First-principles data

| Crystal | Space group | Case | Method | Result |
|---|---|---|---|---|
| Y2NiPdO6 | P21/c | absolute temperature 600 K | r2SCAN+U | 3rd-order/2nd-order force ratio in percent for thermal displacements with classical statistics 22; percentage contribution of four-phonon processes to the scattering of heat-carrying phonons 18; percent of lattice heat conduction due to interband phonon tunneling 23 |
| SrPtTeO6 | P312 | - | r2SCAN meta-GGA | max. thickness-shear k² 1.4 %; largest thin-film piezoelectric coefficient e31,f 0.38 C/m²; largest piezoelectric energy harvesting (PEH) figure of merit 1.7 GPa |